Compound & Symmetry & System & Method & Mean electron mass [m_e] \\
\hline
triclinic HfPdS$_6$Zr & P1 & (010) biaxial strain, ε = -2% & DFT-r2SCAN & 0.70 \\